At the transition-state theory on r²SCAN+rVV10 level, the reaction [C4H10Si]H* + MoO2Cl2 → [C4H10Si]MoO2Cl* + HCl at a full inhibitor layer of butylsilane (bound by SiH3(nBu) → SiC4H11* + ½ H2; 5.6 per nm²) on pristine TiN(100) (1.78 nm² periodic slab, gas held at 10 Pa) (remark: not checked against measurements; from a constrained structure, not a true saddle; the reference layer relaxed to a lower form; the top may be a constrained point on the way into the layer; with estimated vibrations) shows a log10 of the frequency factor for reaction of the adsorbed molecule in s⁻¹ at 400 °C of 12.2 and a log10 k<sub>fwd</sub> (k<sub>fwd</sub> in s⁻¹, adsorbed reactant) at 400 °C of -10.5.

According to transition-state theory on r²SCAN+rVV10, the reaction Ge-H* + MoCl5 → Ge-MoCl4* + HCl at a full inhibitor layer of (dimethylamino)trimethylsilane (bound by SiMe3(NMe2) + H* → SiC3H9* + C2H7N; 3.3 per nm²) on Si0.5Ge0.5(100), with OH on each dimer's Si and H on its Ge, on alternate sides of the row (1.22 nm² cell, gas at 10 Pa) (remark: not checked against measurements; an electron may have moved between the precursor and the surface; from a constrained structure, not a true saddle; one random arrangement of the alloy; with estimated vibrations) has a log10 of the frequency factor for reaction of the adsorbed molecule in s⁻¹ at 400 °C of 12.8 and a log10 k<sub>fwd</sub> (k<sub>fwd</sub> in s⁻¹, adsorbed reactant) at 400 °C of -17.0.

According to transition-state theory on r²SCAN+rVV10, the reaction Hf(NMe2)4 → Hf(NMe2)3* + NMe2* (Hf(NMe2)4 = tetrakis(dimethylamido)hafnium) at a full inhibitor layer of pentanenitrile (bound by BuCN → C5H8N* + ½ H2; 2.7 per nm²) on bare (110) face of tungsten (1.48 nm² periodic slab, gas held at 10 Pa) (remark: not checked against measurements; with estimated vibrations) has a log10 of the frequency factor for reaction of the adsorbed molecule in s⁻¹ at 250 °C of 8.2 and a log10 k<sub>fwd</sub> (k<sub>fwd</sub> in s⁻¹, adsorbed reactant) at 250 °C of -8.1.

According to transition-state theory on r²SCAN+rVV10, the reaction MoCl5 → MoCl4* + Cl* at a full inhibitor layer of acetic acid (bound by AcOH + OH* → C2H3O2* + H2O; 4.1 per nm²), less one molecule per cell, on amorphous MoO<sub>3</sub> slab with a surface OH density of 4.1 per nm², modeling the native oxide on molybdenum (1.46 nm² periodic slab, gas held at 10 Pa) (remark: not checked against measurements; from a constrained structure, not a true saddle; may be too low, as electrons probably enter the slab's coarsely sampled conduction band; one patch of a glass that a learned potential made; the reference layer relaxed to a lower form; with estimated vibrations) has a log10 of the frequency factor for reaction of the adsorbed molecule in s⁻¹ at 400 °C of 13.2 and a log10 k<sub>fwd</sub> (k<sub>fwd</sub> in s⁻¹, adsorbed reactant) at 400 °C of 10.8.

At the transition-state theory on r²SCAN+rVV10 level, the reaction RuO4 → RuO3* + O* at a full inhibitor layer of octylphosphonic acid (bound by OctPO3H2 → PC8H18O3* + ½ H2; 5.7 per nm²) on bare Ru(0001) (1.57 nm² cell, gas at 10 Pa) (remark: not checked against measurements; from a constrained structure, not a true saddle; its electronic state is in doubt; the top may be a constrained point on the way into the layer; with estimated vibrations) shows a log10 of the frequency factor for reaction of the adsorbed molecule in s⁻¹ at 250 °C of 12.1 and a log10 k<sub>fwd</sub> (k<sub>fwd</sub> in s⁻¹, adsorbed reactant) at 250 °C of -14.1.

According to transition-state theory on r²SCAN+rVV10, the reaction O-[C3H9Si]* + HfCl4 → O-HfCl3* + [C3H9Si]Cl at a full inhibitor layer of (dimethylamino)trimethylsilane (bound by SiMe3(NMe2) + H* → SiC3H9* + C2H7N; 2.3 per nm²), less one molecule per cell, on hydroxylated rutile SnO2(110), with 4.7 terminal OH and 4.7 bridging OH per nm² (1.29 nm² cell, gas at 10 Pa) (remark: not checked against measurements; from a constrained structure, not a true saddle; sensitive to the slab's thickness; with estimated vibrations) has a log10 of the frequency factor for reaction of the adsorbed molecule in s⁻¹ at 250 °C of 13.1 and a log10 k<sub>fwd</sub> (k<sub>fwd</sub> in s⁻¹, adsorbed reactant) at 250 °C of -11.4.

According to transition-state theory on r²SCAN+rVV10, the reaction HfCpCl3 → HfCl3* + C5H5* (HfCpCl3 = trichloro(cyclopentadienyl)hafnium) on bare (0001) face of cobalt (0.84 nm² periodic slab, gas held at 10 Pa) (remark: this method missed its lab check on sticking probabilities; from a constrained structure, not a true saddle; with estimated vibrations) has a log10 of the frequency factor for reaction of the adsorbed molecule in s⁻¹ at 250 °C of 12.4 and a log10 k<sub>fwd</sub> (k<sub>fwd</sub> in s⁻¹, adsorbed reactant) at 250 °C of 2.6.

At the transition-state theory on r²SCAN+rVV10 level, the reaction Ru(C5H5)Et(CO)2* + H2 → RuH(C5H5)(CO)2* + C2H6 on amorphous Si3N4 with 4.3 NH2 and 4.3 NH per nm², carrying the product of RuCpEt(CO)2 → RuC9H10O2* (with new covalent bonds) (1.16 nm² periodic slab, gas held at 10 Pa) (remark: not checked against measurements; a higher saddle may lie on the way; an approximate top, which may be no true saddle; its edge-sharing tetrahedra may be unusually reactive; one patch of a glass that a learned potential made; the adsorbed and transition states count from slightly different forms of the surface; the reference surface relaxed to a lower form; the slab has a lower form; with estimated vibrations) shows a log10 of the frequency factor for reaction of the adsorbed molecule in s⁻¹ at 250 °C of 10.5 and a log10 k<sub>fwd</sub> (k<sub>fwd</sub> in s⁻¹, adsorbed reactant) at 250 °C of -7.3.

At the transition-state theory on r²SCAN+rVV10 level, the reaction MoO2Cl2 → MoOCl2* + O* on O-precovered Mo(110) (θ = 0.5 ML, threefold hollows, 2×1 structure) (1.12 nm² periodic slab, gas held at 10 Pa) (remark: this method missed its lab check on sticking probabilities; a bond of the adsorbed molecule is much longer than in the gas; a higher saddle may lie on the way; with estimated vibrations) shows a log10 of the frequency factor for reaction of the adsorbed molecule in s⁻¹ at 250 °C of 12.4 and a log10 k<sub>fwd</sub> (k<sub>fwd</sub> in s⁻¹, adsorbed reactant) at 250 °C of 9.1.

According to transition-state theory on r²SCAN+rVV10, the reaction Ru(chd)(CO)3 → RuC9H8O3* (in which its C bonds to the surface's N; Ru(chd)(CO)3 = tricarbonyl(1,3-cyclohexadiene)ruthenium) on clean distorted cubic-phase TaN(100) (1.54 nm² periodic slab, gas held at 10 Pa) (remark: this method missed its lab check on sticking probabilities; a structure isn't fully relaxed; the ideal slab's distortion is peculiar to this cell; with estimated vibrations) has a log10 of the frequency factor for reaction of the adsorbed molecule in s⁻¹ at 250 °C of 13.4 and a log10 k<sub>fwd</sub> (k<sub>fwd</sub> in s⁻¹, adsorbed reactant) at 250 °C of 1.7.

According to transition-state theory on r²SCAN+rVV10, the reaction O-H* + Y(MeCp)3 → O-Y(MeCp)2* + MeCpH (Y(MeCp)3 = tris(methylcyclopentadienyl)yttrium) at a full inhibitor layer of aniline (bound by aniline + OH* → C6H6N* + H2O; 4.2 per nm²), less one molecule per cell, on a-HfO<sub>2</sub> with a surface OH coverage of 6.7 per nm² (1.19 nm² periodic slab, gas held at 10 Pa) (remark: not checked against measurements; a surface atom is drawn up, over an unknown barrier; an unconfirmed saddle; one patch of a glass that a learned potential made; with estimated vibrations) has a log10 of the frequency factor for reaction of the adsorbed molecule in s⁻¹ at 250 °C of 11.1 and a log10 k<sub>fwd</sub> (k<sub>fwd</sub> in s⁻¹, adsorbed reactant) at 250 °C of -11.7.

According to transition-state theory on r²SCAN+rVV10, the reaction O-H* + CoCp(CO)2 → O-Co(CO)2* + CpH (CoCp(CO)2 = dicarbonyl(cyclopentadienyl)cobalt) at a full inhibitor layer of acetic acid (bound by AcOH + OH* → C2H3O2* + H2O; 0.7 per nm²) on SiOCH, modeled as methylated amorphous SiO<sub>2</sub> with 2.8 Si-CH<sub>3</sub> and 1.4 OH per nm² (1.45 nm² periodic slab, gas held at 10 Pa) (remark: not checked against measurements; one patch of a glass that a learned potential made; the slab may have a lower form; with estimated vibrations) has a log10 of the frequency factor for reaction of the adsorbed molecule in s⁻¹ at 250 °C of 12.3 and a log10 k<sub>fwd</sub> (k<sub>fwd</sub> in s⁻¹, adsorbed reactant) at 250 °C of -11.6.

At the transition-state theory on r²SCAN+rVV10 level, the reaction [C4H9S]* + MoO2Cl2 → Cl* + [C4H9S]MoO2Cl* at a full inhibitor layer of butanethiol (bound by BuSH + OH* → C4H9S* + H2O; 5.7 per nm²) on Co native oxide surface model: wurtzite CoO(0001), 5.7 OH/nm², all bridging (1.40 nm² periodic slab, gas held at 10 Pa) (remark: not checked against measurements; from a constrained structure, not a true saddle; the top may be a constrained point on the way into the layer; with estimated vibrations) shows a log10 of the frequency factor for reaction of the adsorbed molecule in s⁻¹ at 400 °C of 12.2.

At the transition-state theory on r²SCAN+rVV10 level, the reaction [C4H12NSi]* + Hf(NMe2)4 → NMe2* + [C4H12NSi]Hf(NMe2)3* (Hf(NMe2)4 = tetrakis(dimethylamido)hafnium) at a full inhibitor layer of (dimethylamino)trimethylsilane (bound by SiMe3(NMe2) → SiC4H12N* + CH3*; 1.1 per nm²) on bare W-terminated (0001) surface of WC (0.88 nm² periodic slab, gas held at 10 Pa) (remark: not checked against measurements; from a constrained structure, not a true saddle; with estimated vibrations) shows a log10 of the frequency factor for reaction of the adsorbed molecule in s⁻¹ at 250 °C of 8.3 and a log10 k<sub>fwd</sub> (k<sub>fwd</sub> in s⁻¹, adsorbed reactant) at 250 °C of -22.9.

At the transition-state theory on r²SCAN+rVV10 level, the reaction O-H* + Hf(MeCp)2Me(OMe) → O-Hf(MeCp)2(OMe)* + CH4 (Hf(MeCp)2Me(OMe) = methoxo(methyl)bis(methylcyclopentadienyl)hafnium) on amorphous Si<sub>2</sub>N<sub>2</sub>O with surface coverages of 1.7 nm⁻² for NH<sub>2</sub>, 3.4 nm⁻² for OH and 3.4 nm⁻² for NH (1.18 nm² periodic slab, gas held at 10 Pa) (remark: this method missed its lab check on sticking probabilities; its edge-sharing tetrahedra may be unusually reactive; one patch of a glass that a learned potential made; the slab has a lower form; with estimated vibrations) shows a log10 of the frequency factor for reaction of the adsorbed molecule in s⁻¹ at 250 °C of 10.5 and a log10 k<sub>fwd</sub> (k<sub>fwd</sub> in s⁻¹, adsorbed reactant) at 250 °C of 2.8.

According to transition-state theory on r²SCAN+rVV10, the reaction Si-H* + HfCp(NMe2)3 → Si-NMe2* + HfH(C5H5)(NMe2)2 (HfCp(NMe2)3 = (cyclopentadienyl)tris(dimethylamido)hafnium) on 4H-SiC(0001), with one H on each top Si atom (0.98 nm² cell, gas at 10 Pa) (remark: this method missed its lab check on sticking probabilities; on the hexagonally stacked one of this polytype's two terraces; with estimated vibrations) has a log10 of the frequency factor for reaction of the adsorbed molecule in s⁻¹ at 250 °C of 10.5 and a log10 k<sub>fwd</sub> (k<sub>fwd</sub> in s⁻¹, adsorbed reactant) at 250 °C of -16.7.